Computed values

Compound  Case  Theory  Remark  C_Q (e²qQ/h) of ¹⁷O [MHz]  EFG tensor asymmetry
low-density a-InGaZnO4 model with ρ = 4.75 g·cm⁻³  O atom (bonded to 3 In; 3.39 Å from the defect) at an O vacancy (charge 0; the missing O was bonded to 3 In; nearest metals In at 1.8 Å, In at 1.9 Å, In at 2.3 Å, Ga at 3.2 Å and Zn at 3.6 Å)  r²SCAN  such values missed their lab check; a learned potential made the glass  5.53  0.62